BaSrHf2O6 (space group Pmm2), at 3 GPa by r2SCAN => length of lattice vector a 4.112 Å, b 8.223 Å, unit cell dimension c 4.112 Å, theoretical density 8.096 g cm⁻³, avg. NN distance rNN 2.217 Å, mean bond length between the Hf site and its 6 nearest neighbours 2.056 Å